Relaxed structures from a DFT study of Sn substituting for Cu at the coincidence interface of Al-terminated θ-CuAl2(001) with two sheets of graphene

They can include metastable forms and reference structures, such as a clean host or a free molecule. Learned potentials proposed many of the starting structures, and made any amorphous part.

A periodic cell (Al64Cu31Sn), relaxed in r2SCAN+rVV10:
96
Lattice="11.9776 0 0 0 11.9776 0 0 0 9.5793" pbc="T T T"
Al 8.01 0.988 0.005
Al 0.991 3.969 0.004
Al 10.994 8.008 0.004
Al 3.974 10.99 0.004
Cu 5.993 -0.001 1.195
Cu 3.014 3.01 1.196
Cu 8.971 3.012 1.197
Cu 0.004 5.988 1.195
Cu 5.992 5.988 1.195
Cu 3.014 8.968 1.194
Cu 8.971 8.968 1.194
Sn 0.002 11.974 1.195
Al 3.974 0.985 2.385
Al 6.931 2.05 2.4
Al 5.05 3.959 2.393
Al 10.994 3.97 2.389
Al 2.052 5.051 2.401
Al 8.021 5.05 2.394
Al 3.962 6.927 2.391
Al 9.932 6.924 2.398
Al 0.993 8.006 2.386
Al 6.933 8.018 2.391
Al 5.054 9.928 2.399
Al 8.013 10.992 2.386
Al 9.75 1.001 2.515
Al 1.003 2.231 2.511
Al 10.98 9.743 2.515
Al 2.236 10.978 2.515
Cu 0.003 0 3.647
Cu 5.992 0.001 3.59
Cu 3.046 3.015 3.606
Cu 8.964 3.042 3.607
Cu 0.003 5.99 3.59
Cu 5.992 5.989 3.59
Cu 3.021 8.934 3.605
Cu 8.939 8.959 3.605
Al 2.071 0.949 4.8
Al 8.014 0.967 4.809
Al 5.054 2.045 4.79
Al 11.029 2.069 4.802
Al 0.97 3.966 4.809
Al 6.933 3.957 4.793
Al 3.962 5.048 4.79
Al 9.94 5.05 4.789
Al 2.046 6.927 4.788
Al 8.023 6.927 4.791
Al 5.053 8.021 4.792
Al 11.013 8.01 4.81
Al 0.955 9.908 4.798
Al 6.931 9.934 4.787
Al 3.971 11.009 4.808
Al 9.914 11.025 4.798
Cu 5.993 -0.001 5.985
Cu 3.008 3.004 5.985
Cu 8.976 3.006 5.986
Cu 0.005 5.988 5.986
Cu 5.992 5.988 5.985
Cu 3.008 8.972 5.984
Cu 8.976 8.972 5.984
Cu 0.003 11.976 5.985
Al 3.97 0.966 7.161
Al 9.913 0.95 7.172
Al 6.933 2.042 7.181
Al 0.956 2.068 7.171
Al 5.051 3.957 7.178
Al 11.012 3.967 7.162
Al 2.046 5.05 7.182
Al 8.024 5.05 7.179
Al 3.96 6.927 7.176
Al 9.938 6.926 7.181
Al 0.973 8.01 7.161
Al 6.934 8.019 7.177
Al 5.053 9.934 7.181
Al 11.03 9.909 7.171
Al 2.072 11.026 7.17
Al 8.015 11.01 7.16
Cu 0.006 0.001 8.323
Cu 5.992 0 8.379
Cu 3.021 3.041 8.364
Cu 8.94 3.017 8.365
Cu 0.003 5.989 8.38
Cu 5.992 5.988 8.379
Cu 8.964 8.935 8.363
Cu 3.047 8.958 8.363
Al 2.234 1 9.459
Al 10.981 2.233 9.458
Al 1.004 9.742 9.452
Al 9.747 10.979 9.455
Al 5.055 2.049 9.57
Al 6.932 3.959 9.578
Al 3.964 5.048 9.577
Al 9.932 5.052 9.57
Al 2.051 6.925 9.57
Al 8.018 6.929 9.578
Al 5.053 8.018 9.577
Al 6.929 9.927 9.57

A periodic cell (Al60C80Cu29Sn), relaxed in r2SCAN+rVV10 with the first 58 atoms held:
170
Lattice="5.9905 5.9905 0 -11.981 5.9905 0 -0.4196 -0.4196 19.7198" pbc="T T T"
C -1.664 1.918 14.944
C -3.055 2.309 14.935
C 0.729 2.502 14.941
C -0.66 2.914 14.92
C -5.859 3.106 14.927
C -7.25 3.51 14.918
C -1.061 4.307 14.917
C -2.451 4.716 14.936
C -7.655 4.902 14.927
C -9.041 5.315 14.938
C -0.06 5.302 14.94
C -5.254 5.507 14.93
C 3.722 5.499 14.941
C 2.335 5.91 14.925
C -2.864 6.102 14.932
C -4.254 6.506 14.918
C -9.45 6.704 14.92
C -10.842 7.105 14.925
C 1.934 7.302 14.92
C -8.452 7.706 14.935
C 0.545 7.71 14.938
C -4.659 7.897 14.932
C -6.044 8.309 14.936
C -2.257 8.504 14.942
C -8.843 9.097 14.944
C -6.454 9.7 14.917
C -7.846 10.1 14.92
C -5.459 10.701 14.94
C -1.261 0.516 14.996
C 1.737 3.51 14.996
C -3.456 3.708 14.985
C -4.858 4.113 14.963
C 1.332 4.911 14.953
C -6.648 5.902 14.963
C -11.84 6.102 14.953
C -0.46 6.701 14.998
C -1.862 7.109 14.981
C -7.053 7.305 14.985
C -3.652 8.898 14.981
C -4.059 10.301 14.998
Cu -1.098 0.675 17.244
Cu 1.895 3.673 17.244
Cu -3.961 3.789 17.232
Cu -6.971 6.799 17.232
Cu -0.973 6.787 17.231
Cu -3.974 9.788 17.231
Al -3.086 1.701 18.49
Al -6.033 2.825 18.484
Al -0.11 2.755 18.494
Al -7.935 4.728 18.484
Al -1.942 4.727 18.487
Al 3.975 4.66 18.494
Al -10.982 5.792 18.486
Al -4.933 5.828 18.483
Al 1.022 5.769 18.486
Al -9.06 7.675 18.49
Al -3.03 7.73 18.478
Al -6.034 8.819 18.487
Al 1.412 2.118 1.14
Al -1.536 3.198 1.121
Al -5.631 5.131 1.065
Al 0.35 5.106 1.105
Al -8.649 6.243 1.079
Al -2.634 6.222 1.087
Al 3.353 6.193 1.14
Al -4.533 8.13 1.086
Al 1.479 8.105 1.081
Al -7.551 9.225 1.097
Al -1.53 9.228 1.083
Al -5.653 11.12 1.128
Cu -3.575 4.162 2.266
Cu 2.388 4.161 2.325
Cu -6.596 7.183 2.251
Cu -0.576 7.161 2.256
Cu -3.6 10.183 2.269
Cu -0.607 1.169 2.375
Al -5.617 3.221 3.418
Al -7.549 5.128 3.416
Al -1.526 5.104 3.433
Al -4.55 6.2 3.409
Al -2.628 8.138 3.41
Al -5.651 9.235 3.432
Al 1.472 6.225 3.464
Al -8.657 8.102 3.461
Al -2.589 2.139 3.552
Al 0.368 3.152 3.585
Al 4.416 5.178 3.582
Al -10.592 6.202 3.552
Cu -3.591 4.185 4.645
Cu -6.575 7.156 4.605
Cu -0.607 7.181 4.61
Cu -3.587 10.149 4.647
Cu 2.395 4.168 4.724
Cu -0.599 1.172 4.923
Al -4.553 2.122 5.777
Al -5.655 5.112 5.761
Al 0.32 5.134 5.779
Al -8.62 6.221 5.774
Al -2.655 6.229 5.756
Al -4.528 8.103 5.754
Al -7.506 9.198 5.773
Al -1.525 9.223 5.768
Al -1.591 3.247 5.948
Al -5.591 11.079 5.946
Al 1.451 2.145 5.994
Al 3.342 6.194 5.993
Cu -6.553 7.155 7.011
Cu -0.631 7.18 7.018
Cu -3.648 4.211 7.074
Cu -3.532 10.118 7.074
Cu 2.402 4.17 7.183
Al -4.541 6.248 8.035
Al -2.657 8.068 8.026
Al -5.72 3.227 8.051
Al -7.455 5.124 8.051
Al 1.331 6.233 8.109
Al -8.518 8.094 8.102
Sn -0.599 1.175 8.172
Al -3.091 2.222 8.221
Al 0.271 3.725 8.187
Al 4.54 4.607 8.18
Al -1.743 5.315 8.158
Al -10.088 6.115 8.218
Al -5.429 9.005 8.164
C -1.187 0.557 11.648
C -2.58 0.96 11.64
C -0.184 1.561 11.647
C -2.985 2.354 11.63
C -4.379 2.759 11.629
C -0.589 2.954 11.641
C -1.981 3.358 11.632
C -7.177 3.552 11.639
C 1.808 3.553 11.635
C -8.569 3.956 11.633
C 0.415 3.957 11.635
C -4.783 4.152 11.635
C -6.175 4.555 11.641
C 2.812 4.555 11.632
C -2.386 4.75 11.626
C -3.779 5.155 11.63
C -8.973 5.349 11.628
C 0.011 5.35 11.634
C -10.367 5.754 11.628
C -1.382 5.754 11.629
C -6.578 5.948 11.636
C 2.408 5.948 11.631
C -7.971 6.352 11.632
C 1.014 6.353 11.627
C -4.183 6.547 11.633
C -5.575 6.951 11.631
C -10.772 7.148 11.64
C -1.787 7.148 11.635
C -3.179 7.551 11.636
C -8.375 7.745 11.631
C 0.609 7.746 11.63
C -9.769 8.15 11.635
C -0.783 8.151 11.634
C -5.98 8.344 11.627
C -7.372 8.748 11.631
C -3.582 8.943 11.632
C -4.976 9.348 11.624
C -7.776 10.141 11.633
C -5.381 10.741 11.632
C -6.773 11.145 11.64
Cu -1.04 0.731 19.646
Cu 1.951 3.728 19.631
Cu -3.993 3.763 19.599
Cu -6.999 6.769 19.591
Cu -1.001 6.758 19.596
Cu -4.001 9.758 19.603

A periodic cell (Al60C80Cu29Sn), relaxed in r2SCAN+rVV10 with the first 58 atoms held:
170
Lattice="5.9905 5.9905 0 -11.981 5.9905 0 -0.4196 -0.4196 19.7198" pbc="T T T"
C -1.664 1.918 14.944
C -3.055 2.309 14.935
C 0.729 2.502 14.941
C -0.66 2.914 14.92
C -5.859 3.106 14.927
C -7.25 3.51 14.918
C -1.061 4.307 14.917
C -2.451 4.716 14.936
C -7.655 4.902 14.927
C -9.041 5.315 14.938
C -0.06 5.302 14.94
C -5.254 5.507 14.93
C 3.722 5.499 14.941
C 2.335 5.91 14.925
C -2.864 6.102 14.932
C -4.254 6.506 14.918
C -9.45 6.704 14.92
C -10.842 7.105 14.925
C 1.934 7.302 14.92
C -8.452 7.706 14.935
C 0.545 7.71 14.938
C -4.659 7.897 14.932
C -6.044 8.309 14.936
C -2.257 8.504 14.942
C -8.843 9.097 14.944
C -6.454 9.7 14.917
C -7.846 10.1 14.92
C -5.459 10.701 14.94
C -1.261 0.516 14.996
C 1.737 3.51 14.996
C -3.456 3.708 14.985
C -4.858 4.113 14.963
C 1.332 4.911 14.953
C -6.648 5.902 14.963
C -11.84 6.102 14.953
C -0.46 6.701 14.998
C -1.862 7.109 14.981
C -7.053 7.305 14.985
C -3.652 8.898 14.981
C -4.059 10.301 14.998
Cu -1.098 0.675 17.244
Cu 1.895 3.673 17.244
Cu -3.961 3.789 17.232
Cu -6.971 6.799 17.232
Cu -0.973 6.787 17.231
Cu -3.974 9.788 17.231
Al -3.086 1.701 18.49
Al -6.033 2.825 18.484
Al -0.11 2.755 18.494
Al -7.935 4.728 18.484
Al -1.942 4.727 18.487
Al 3.975 4.66 18.494
Al -10.982 5.792 18.486
Al -4.933 5.828 18.483
Al 1.022 5.769 18.486
Al -9.06 7.675 18.49
Al -3.03 7.73 18.478
Al -6.034 8.819 18.487
Al 1.458 2.088 1.087
Al -1.546 3.216 1.075
Al -5.64 5.145 1.104
Al 0.338 5.114 1.084
Al -8.605 6.213 1.127
Al -2.661 6.246 1.08
Al 3.329 6.197 1.094
Al -4.555 8.135 1.125
Al 1.454 8.128 1.086
Al -7.533 9.195 1.116
Al -1.544 9.237 1.105
Al -5.633 11.087 1.105
Cu -0.594 1.153 2.256
Cu 2.401 4.143 2.274
Cu -3.604 4.189 2.263
Cu -0.608 7.18 2.252
Cu -3.588 10.166 2.317
Cu -6.584 7.168 2.356
Al -2.639 2.143 3.41
Al -5.655 3.244 3.431
Al 0.361 3.21 3.424
Al -1.563 5.122 3.416
Al 4.453 5.089 3.438
Al 1.436 6.189 3.415
Al -10.512 6.223 3.463
Al -4.598 6.201 3.538
Al -8.578 8.126 3.542
Al -2.667 8.105 3.458
Al -7.56 5.181 3.569
Al -5.612 9.15 3.568
Cu -0.614 1.18 4.606
Cu -3.597 4.16 4.643
Cu -0.587 7.151 4.604
Cu 2.396 4.171 4.655
Cu -3.592 10.157 4.718
Cu -6.59 7.163 4.878
Al -4.529 2.11 5.75
Al 1.434 2.107 5.773
Al -1.532 3.229 5.76
Al 0.333 5.104 5.768
Al -2.634 6.221 5.768
Al 3.328 6.221 5.756
Al -1.509 9.2 5.771
Al -5.678 11.107 5.773
Al -5.601 5.119 5.951
Al -8.615 6.194 6.001
Al -4.564 8.124 5.991
Al -7.582 9.198 5.962
Cu -0.637 1.186 7.009
Cu -0.563 7.145 7.008
Cu -3.542 4.127 7.069
Cu 2.343 4.2 7.085
Cu -3.593 10.152 7.167
Al -2.65 2.087 8.032
Al 0.265 3.222 8.05
Al -1.476 5.117 8.05
Al 1.458 6.252 8.034
Al -5.447 3.015 8.147
Al 4.272 5.297 8.136
Al -10.68 6.196 8.11
Al -2.522 8.098 8.095
Al -7.458 4.614 8.184
Al -4.106 6.127 8.198
Al -9.101 8.173 8.206
Al -5.709 9.672 8.185
Sn -6.604 7.152 8.317
C -0.273 1.398 11.634
C -1.665 1.802 11.632
C 0.731 2.401 11.637
C -4.465 2.596 11.638
C -5.859 3.001 11.641
C -2.069 3.196 11.633
C -3.462 3.599 11.639
C 0.326 3.794 11.634
C -1.066 4.198 11.636
C 2.722 4.393 11.638
C 1.33 4.797 11.631
C -3.866 4.992 11.647
C 3.726 5.397 11.64
C -10.455 5.591 11.647
C -1.471 5.591 11.636
C -11.85 5.996 11.643
C -2.863 5.996 11.649
C 0.926 6.191 11.628
C -0.467 6.595 11.632
C 3.321 6.79 11.637
C 1.929 7.194 11.636
C -0.871 7.987 11.637
C -2.265 8.391 11.645
C -2.669 9.785 11.648
C -4.061 10.189 11.65
C -6.263 4.394 11.655
C -7.656 4.798 11.654
C -5.26 5.396 11.66
C -8.061 6.191 11.665
C -9.453 6.595 11.657
C -5.663 6.79 11.67
C -7.057 7.195 11.673
C -3.268 7.388 11.655
C -4.66 7.792 11.663
C -9.857 7.987 11.65
C -7.461 8.588 11.667
C -8.854 8.991 11.651
C -5.064 9.185 11.654
C -6.458 9.591 11.659
C -6.862 10.983 11.65
Cu -1.038 0.723 19.602
Cu 1.954 3.725 19.61
Cu -4.002 3.768 19.597
Cu -6.996 6.762 19.631
Cu -1.01 6.768 19.595
Cu -3.998 9.754 19.62

A periodic cell (Al60C80Cu30), relaxed in r2SCAN+rVV10 with the first 58 atoms held:
170
Lattice="5.9905 5.9905 0 -11.981 5.9905 0 -0.4196 -0.4196 19.7198" pbc="T T T"
C -1.664 1.918 14.944
C -3.055 2.309 14.935
C 0.729 2.502 14.941
C -0.66 2.914 14.92
C -5.859 3.106 14.927
C -7.25 3.51 14.918
C -1.061 4.307 14.917
C -2.451 4.716 14.936
C -7.655 4.902 14.927
C -9.041 5.315 14.938
C -0.06 5.302 14.94
C -5.254 5.507 14.93
C 3.722 5.499 14.941
C 2.335 5.91 14.925
C -2.864 6.102 14.932
C -4.254 6.506 14.918
C -9.45 6.704 14.92
C -10.842 7.105 14.925
C 1.934 7.302 14.92
C -8.452 7.706 14.935
C 0.545 7.71 14.938
C -4.659 7.897 14.932
C -6.044 8.309 14.936
C -2.257 8.504 14.942
C -8.843 9.097 14.944
C -6.454 9.7 14.917
C -7.846 10.1 14.92
C -5.459 10.701 14.94
C -1.261 0.516 14.996
C 1.737 3.51 14.996
C -3.456 3.708 14.985
C -4.858 4.113 14.963
C 1.332 4.911 14.953
C -6.648 5.902 14.963
C -11.84 6.102 14.953
C -0.46 6.701 14.998
C -1.862 7.109 14.981
C -7.053 7.305 14.985
C -3.652 8.898 14.981
C -4.059 10.301 14.998
Cu -1.098 0.675 17.244
Cu 1.895 3.673 17.244
Cu -3.961 3.789 17.232
Cu -6.971 6.799 17.232
Cu -0.973 6.787 17.231
Cu -3.974 9.788 17.231
Al -3.086 1.701 18.49
Al -6.033 2.825 18.484
Al -0.11 2.755 18.494
Al -7.935 4.728 18.484
Al -1.942 4.727 18.487
Al 3.975 4.66 18.494
Al -10.982 5.792 18.486
Al -4.933 5.828 18.483
Al 1.022 5.769 18.486
Al -9.06 7.675 18.49
Al -3.03 7.73 18.478
Al -6.034 8.819 18.487
Al 1.436 2.11 1.112
Al -1.545 3.214 1.1
Al -5.629 5.134 1.087
Al 0.342 5.12 1.109
Al -8.628 6.228 1.099
Al -2.636 6.23 1.1
Al 3.329 6.204 1.113
Al -4.53 8.126 1.1
Al 1.46 8.123 1.099
Al -7.543 9.213 1.1
Al -1.532 9.226 1.106
Al -5.643 11.105 1.11
Cu -0.608 1.169 2.3
Cu -3.586 4.178 2.283
Cu 2.389 4.162 2.301
Cu -6.583 7.175 2.284
Cu -0.589 7.173 2.287
Cu -3.588 10.171 2.288
Al -2.63 2.141 3.477
Al -5.62 3.213 3.47
Al 0.364 3.2 3.493
Al -7.548 5.143 3.472
Al -1.554 5.139 3.472
Al 4.421 5.135 3.492
Al -10.549 6.205 3.48
Al -4.553 6.208 3.464
Al 1.436 6.201 3.478
Al -8.619 8.132 3.479
Al -2.625 8.137 3.467
Al -5.622 9.205 3.473
Cu -0.598 1.174 4.701
Cu -3.589 4.176 4.676
Cu 2.395 4.172 4.701
Cu -6.584 7.171 4.679
Cu -0.596 7.172 4.68
Cu -3.589 10.165 4.683
Al -4.534 2.124 5.835
Al -1.541 3.228 5.845
Al -5.643 5.12 5.828
Al 0.346 5.125 5.849
Al -8.636 6.225 5.84
Al -2.646 6.223 5.832
Al -4.537 8.116 5.835
Al -7.53 9.217 5.847
Al -1.537 9.219 5.838
Al 1.448 2.128 5.867
Al 3.348 6.217 5.866
Al -5.638 11.11 5.852
Cu -3.593 4.175 7.118
Cu -6.585 7.166 7.125
Cu -0.599 7.174 7.127
Cu -3.585 10.163 7.13
Cu -0.594 1.18 7.161
Cu 2.399 4.177 7.16
Al -2.682 2.11 8.099
Al -5.657 3.249 8.091
Al 0.292 3.288 8.095
Al -7.498 5.092 8.087
Al -1.547 5.125 8.108
Al 4.506 5.066 8.098
Al -10.486 6.243 8.103
Al -4.516 6.239 8.083
Al 1.472 6.262 8.101
Al -8.655 8.084 8.103
Al -2.683 8.079 8.078
Al -5.639 9.216 8.109
C -1.208 0.638 11.619
C -2.6 1.041 11.617
C 1.187 1.238 11.613
C -0.205 1.641 11.617
C 2.19 2.241 11.615
C -3.005 2.434 11.609
C -4.399 2.839 11.609
C -0.609 3.034 11.615
C -2.002 3.438 11.61
C -7.198 3.633 11.624
C 1.787 3.633 11.619
C -8.591 4.037 11.617
C 0.394 4.037 11.617
C -4.803 4.232 11.618
C 4.183 4.232 11.613
C -6.195 4.636 11.626
C 2.791 4.636 11.617
C -2.407 4.831 11.606
C -3.8 5.236 11.614
C 5.187 5.236 11.615
C -8.995 5.43 11.608
C -0.01 5.43 11.611
C -10.389 5.835 11.605
C -1.403 5.835 11.606
C -6.599 6.029 11.618
C 2.387 6.029 11.614
C -7.992 6.433 11.609
C 0.994 6.433 11.606
C -4.204 6.628 11.619
C -5.596 7.032 11.614
C -1.807 7.228 11.617
C -3.2 7.632 11.622
C -8.397 7.827 11.607
C 0.589 7.827 11.608
C -0.804 8.231 11.617
C -6.001 8.425 11.606
C -7.394 8.83 11.608
C -3.603 9.024 11.617
C -4.997 9.429 11.606
C -5.402 10.822 11.61
Cu -1.041 0.731 19.621
Cu 1.951 3.729 19.622
Cu -3.997 3.766 19.605
Cu -6.994 6.764 19.605
Cu -1.004 6.763 19.61
Cu -3.997 9.756 19.61

A periodic cell (Al60C80Cu29Sn), relaxed in r2SCAN+rVV10 with the first 58 atoms held:
170
Lattice="5.9905 5.9905 0 -11.981 5.9905 0 -0.4196 -0.4196 19.7198" pbc="T T T"
C -1.664 1.918 14.944
C -3.055 2.309 14.935
C 0.729 2.502 14.941
C -0.66 2.914 14.92
C -5.859 3.106 14.927
C -7.25 3.51 14.918
C -1.061 4.307 14.917
C -2.451 4.716 14.936
C -7.655 4.902 14.927
C -9.041 5.315 14.938
C -0.06 5.302 14.94
C -5.254 5.507 14.93
C 3.722 5.499 14.941
C 2.335 5.91 14.925
C -2.864 6.102 14.932
C -4.254 6.506 14.918
C -9.45 6.704 14.92
C -10.842 7.105 14.925
C 1.934 7.302 14.92
C -8.452 7.706 14.935
C 0.545 7.71 14.938
C -4.659 7.897 14.932
C -6.044 8.309 14.936
C -2.257 8.504 14.942
C -8.843 9.097 14.944
C -6.454 9.7 14.917
C -7.846 10.1 14.92
C -5.459 10.701 14.94
C -1.261 0.516 14.996
C 1.737 3.51 14.996
C -3.456 3.708 14.985
C -4.858 4.113 14.963
C 1.332 4.911 14.953
C -6.648 5.902 14.963
C -11.84 6.102 14.953
C -0.46 6.701 14.998
C -1.862 7.109 14.981
C -7.053 7.305 14.985
C -3.652 8.898 14.981
C -4.059 10.301 14.998
Cu -1.098 0.675 17.244
Cu 1.895 3.673 17.244
Cu -3.961 3.789 17.232
Cu -6.971 6.799 17.232
Cu -0.973 6.787 17.231
Cu -3.974 9.788 17.231
Al -3.086 1.701 18.49
Al -6.033 2.825 18.484
Al -0.11 2.755 18.494
Al -7.935 4.728 18.484
Al -1.942 4.727 18.487
Al 3.975 4.66 18.494
Al -10.982 5.792 18.486
Al -4.933 5.828 18.483
Al 1.022 5.769 18.486
Al -9.06 7.675 18.49
Al -3.03 7.73 18.478
Al -6.034 8.819 18.487
Al 1.45 2.085 1.087
Al -1.55 3.216 1.076
Al -5.646 5.141 1.083
Al 0.333 5.119 1.085
Al -8.62 6.201 1.13
Al 3.327 6.206 1.091
Al -2.658 6.251 1.079
Al -4.545 8.148 1.132
Al 1.447 8.124 1.088
Al -7.535 9.202 1.094
Al -1.556 9.236 1.127
Al -5.628 11.092 1.124
Cu -0.601 1.153 2.269
Cu 2.392 4.148 2.256
Cu -3.607 4.192 2.251
Cu -6.587 7.171 2.313
Cu -0.614 7.187 2.271
Cu -3.594 10.167 2.371
Al -2.639 2.133 3.41
Al -5.663 3.241 3.436
Al 0.339 3.197 3.415
Al -1.558 5.146 3.417
Al 4.446 5.099 3.435
Al 1.418 6.208 3.417
Al -4.537 6.243 3.456
Al -8.656 8.089 3.451
Al -2.635 8.175 3.549
Al -7.607 5.145 3.576
Al -10.559 6.159 3.551
Al -5.581 9.194 3.575
Cu -0.626 1.173 4.645
Cu -3.589 4.161 4.604
Cu 2.367 4.179 4.608
Cu -6.6 7.17 4.711
Cu -0.596 7.17 4.654
Cu -3.606 10.159 4.921
Al -4.54 2.113 5.755
Al 1.432 2.138 5.773
Al -1.545 3.239 5.761
Al -5.635 5.097 5.769
Al 0.327 5.11 5.771
Al -2.661 6.203 5.772
Al 3.318 6.227 5.753
Al -7.572 9.241 5.763
Al -1.527 9.171 5.948
Al -5.69 11.153 5.941
Al -8.632 6.227 5.971
Al -4.58 8.103 5.986
Cu -3.585 4.138 7.01
Cu 2.368 4.208 7.013
Cu -0.657 1.234 7.07
Cu -0.574 7.118 7.091
Cu -6.611 7.173 7.169
Al -2.696 2.125 8.033
Al -1.543 5.032 8.047
Al 1.471 6.228 8.042
Al -5.464 3.052 8.141
Al 0.347 3.291 8.057
Al -4.576 6.063 8.123
Al -8.682 8.225 8.089
Al -7.083 5.047 8.162
Al 4.201 5.35 8.177
Al -10.654 6.645 8.207
Al -2.6 7.64 8.204
Al -6.192 9.321 8.16
Sn -3.625 10.142 8.158
C -0.218 1.447 11.635
C -1.611 1.852 11.631
C 0.785 2.451 11.638
C -4.411 2.645 11.634
C -5.804 3.05 11.639
C -2.015 3.245 11.632
C -3.407 3.649 11.633
C 0.38 3.843 11.634
C -1.012 4.248 11.636
C -6.208 4.442 11.647
C 2.776 4.442 11.628
C -7.601 4.847 11.648
C 1.384 4.846 11.628
C -3.812 5.041 11.636
C -5.205 5.446 11.639
C 3.781 5.446 11.63
C -1.416 5.64 11.635
C -11.795 6.045 11.643
C -2.809 6.044 11.641
C -8.005 6.24 11.644
C 0.98 6.24 11.627
C -9.398 6.644 11.65
C -0.413 6.644 11.632
C -5.61 6.839 11.639
C 3.376 6.839 11.634
C -7.002 7.243 11.641
C 1.984 7.243 11.634
C -3.214 7.437 11.646
C -4.606 7.842 11.646
C -9.803 8.037 11.645
C -0.817 8.036 11.638
C -2.21 8.441 11.646
C -7.406 8.636 11.64
C -8.8 9.04 11.636
C -6.403 9.639 11.646
C -6.807 11.032 11.643
C -10.401 5.641 11.652
C -5.01 9.234 11.651
C -2.614 9.834 11.654
C -4.006 10.238 11.658
Cu -1.04 0.725 19.609
Cu 1.953 3.724 19.602
Cu -4.005 3.77 19.591
Cu -6.996 6.763 19.616
Cu -1.01 6.768 19.604
Cu -4 9.754 19.639

A periodic cell (Al60C80Cu30), relaxed in r2SCAN+rVV10 with the first 58 atoms held:
170
Lattice="5.9905 5.9905 0 -11.981 5.9905 0 -0.4196 -0.4196 19.7198" pbc="T T T"
C -1.664 1.918 14.944
C -3.055 2.309 14.935
C 0.729 2.502 14.941
C -0.66 2.914 14.92
C -5.859 3.106 14.927
C -7.25 3.51 14.918
C -1.061 4.307 14.917
C -2.451 4.716 14.936
C -7.655 4.902 14.927
C -9.041 5.315 14.938
C -0.06 5.302 14.94
C -5.254 5.507 14.93
C 3.722 5.499 14.941
C 2.335 5.91 14.925
C -2.864 6.102 14.932
C -4.254 6.506 14.918
C -9.45 6.704 14.92
C -10.842 7.105 14.925
C 1.934 7.302 14.92
C -8.452 7.706 14.935
C 0.545 7.71 14.938
C -4.659 7.897 14.932
C -6.044 8.309 14.936
C -2.257 8.504 14.942
C -8.843 9.097 14.944
C -6.454 9.7 14.917
C -7.846 10.1 14.92
C -5.459 10.701 14.94
C -1.261 0.516 14.996
C 1.737 3.51 14.996
C -3.456 3.708 14.985
C -4.858 4.113 14.963
C 1.332 4.911 14.953
C -6.648 5.902 14.963
C -11.84 6.102 14.953
C -0.46 6.701 14.998
C -1.862 7.109 14.981
C -7.053 7.305 14.985
C -3.652 8.898 14.981
C -4.059 10.301 14.998
Cu -1.098 0.675 17.244
Cu 1.895 3.673 17.244
Cu -3.961 3.789 17.232
Cu -6.971 6.799 17.232
Cu -0.973 6.787 17.231
Cu -3.974 9.788 17.231
Al -3.086 1.701 18.49
Al -6.033 2.825 18.484
Al -0.11 2.755 18.494
Al -7.935 4.728 18.484
Al -1.942 4.727 18.487
Al 3.975 4.66 18.494
Al -10.982 5.792 18.486
Al -4.933 5.828 18.483
Al 1.022 5.769 18.486
Al -9.06 7.675 18.49
Al -3.03 7.73 18.478
Al -6.034 8.819 18.487
Al 1.437 2.109 1.11
Al -1.546 3.215 1.099
Al -5.629 5.134 1.089
Al 0.341 5.122 1.11
Al -8.628 6.227 1.1
Al -2.636 6.23 1.101
Al 3.328 6.206 1.11
Al -4.53 8.125 1.1
Al 1.458 8.125 1.102
Al -7.543 9.212 1.099
Al -1.532 9.226 1.108
Al -5.642 11.104 1.109
Cu -0.608 1.17 2.295
Cu -3.587 4.179 2.286
Cu 2.389 4.163 2.296
Cu -6.582 7.173 2.284
Cu -0.591 7.174 2.292
Cu -3.587 10.17 2.29
Al -2.63 2.143 3.475
Al -5.62 3.212 3.477
Al 0.362 3.203 3.485
Al -7.548 5.142 3.475
Al -1.557 5.143 3.478
Al 4.423 5.134 3.484
Al -10.548 6.204 3.476
Al -4.553 6.208 3.468
Al 1.434 6.203 3.479
Al -8.619 8.132 3.474
Al -2.624 8.137 3.474
Al -5.62 9.203 3.475
Cu -0.596 1.175 4.692
Cu -3.589 4.176 4.681
Cu 2.395 4.174 4.693
Cu -6.586 7.172 4.679
Cu -0.596 7.172 4.689
Cu -3.589 10.165 4.687
Al -4.536 2.128 5.845
Al -1.538 3.227 5.84
Al -5.645 5.12 5.832
Al -8.635 6.225 5.841
Al -2.647 6.222 5.844
Al -4.538 8.115 5.84
Al -7.531 9.22 5.84
Al -1.541 9.217 5.848
Al -5.639 11.109 5.847
Al 1.453 2.128 5.852
Al 0.346 5.125 5.851
Al 3.347 6.223 5.852
Cu -0.59 1.177 7.144
Cu -3.592 4.174 7.128
Cu 2.399 4.181 7.145
Cu -6.59 7.17 7.127
Cu -0.599 7.172 7.143
Cu -3.589 10.162 7.137
Al -2.658 2.114 8.102
Al -5.668 3.259 8.094
Al 0.319 3.261 8.098
Al -7.508 5.1 8.096
Al -1.524 5.098 8.098
Al 4.487 5.086 8.096
Al -4.53 6.231 8.096
Al -10.484 6.251 8.094
Al 1.489 6.269 8.094
Al -8.655 8.101 8.099
Al -2.693 8.073 8.09
Al -5.658 9.232 8.1
C -0.381 1.338 11.615
C -1.773 1.742 11.616
C 0.623 2.342 11.616
C -4.574 2.537 11.616
C -5.967 2.942 11.616
C -2.178 3.137 11.615
C -3.571 3.541 11.616
C 0.218 3.735 11.617
C -1.175 4.139 11.619
C -6.371 4.334 11.622
C 2.614 4.334 11.615
C -7.764 4.738 11.616
C 1.222 4.738 11.615
C -3.975 4.933 11.617
C -5.369 5.337 11.619
C 3.617 5.337 11.616
C -10.564 5.533 11.614
C -1.579 5.532 11.613
C -11.958 5.936 11.616
C -2.972 5.937 11.619
C -8.168 6.132 11.616
C 0.818 6.132 11.613
C -9.561 6.536 11.619
C -0.576 6.536 11.613
C -5.772 6.731 11.617
C 3.213 6.73 11.62
C -7.165 7.135 11.616
C 1.821 7.135 11.619
C -3.377 7.329 11.621
C -4.769 7.733 11.619
C -9.966 7.928 11.62
C -0.979 7.928 11.613
C -2.373 8.332 11.614
C -7.569 8.528 11.615
C -8.963 8.932 11.616
C -5.173 9.126 11.613
C -6.566 9.531 11.619
C -2.777 9.726 11.614
C -4.169 10.13 11.613
C -6.97 10.923 11.618
Cu -1.041 0.731 19.619
Cu 1.95 3.73 19.62
Cu -3.998 3.766 19.607
Cu -6.994 6.763 19.605
Cu -1.005 6.763 19.612
Cu -3.997 9.755 19.611
